DFT results

Within BLYP, Ta4MoC5 (space group R-3m) is found to have an average DOS within approximately ±0.2 eV of the Fermi level of 0.366 states/eV per atom.
LaScGe (space group I4/mmm, No. 139) (constrained to the LaScSb lattice) was studied in r2SCAN meta-GGA (remark: doubtful: the average over energy may be far from the value at the Fermi level itself, and can even change the other way), where its average DOS within approximately ±0.2 eV of the Fermi level equals 1.290 states/eV per atom.
Co2AlBi (space group P21) was studied in DFT (PBE) (remark: doubtful), where its average DOS within approximately ±0.2 eV of the Fermi level equals 0.592 states/eV per atom.
anti-CdI2-type Ti2O (space group P-3m1) was studied in DFT (PBEsol), where its average DOS within approximately ±0.2 eV of the Fermi level equals 0.371 states/eV per atom.
Within revPBE, LaYTi2S6 (space group Fm-3m, No. 225) is found to have an average DOS within approximately ±0.2 eV of the Fermi level of 0.468 states/eV per atom.
GePbCSn (space group P3m1) was studied in DFT (PBE), where its average DOS within approximately ±0.2 eV of the Fermi level equals 0.510 states/eV per atom and its average Fermi velocity equals 6.598 10⁵ m/s.
Within DFT (PBEsol), Ge5C (space group I-4m2) is found to have an average DOS within approximately ±0.2 eV of the Fermi level of 0.112 states/eV per atom.
NiAs-type PtSn (space group P63/mmc) (-1.5% uniaxial strain along [0001]) was studied in rev-vdW-DF2, where its average DOS within approximately ±0.2 eV of the Fermi level equals 0.391 states/eV per atom, its average Fermi velocity equals 9.624 10⁵ m/s, its strain-induced change in total energy equals 3.535 meV atom⁻¹ and its σ (uniaxial, tension positive) equals -3.602 GPa.